DFT results

At the r2SCAN+rVV10 level, SrThI6 [No. 15] shows a formation energy per atom of -1.6 eV atom⁻¹. According to r2SCAN+U, Mn3Fe2W(PO4)6 [No. 1] has an effective DOS Nv (T = 300 K) of 3.8e+20 cm⁻³, a splitting between the top valence band and the next same-spin band of 0.05 eV and a separation of the valence-band edges of the two spin channels of 1.15 eV.